First-principles data

* Sb2SeTe2 (C2/m), sheet, 2 layers: DFT-LDA ionization energy 4.96 eV
* TlCuBiCl$_6$ (C2): GGA-PBEsol energy of formation -0.86 eV/atom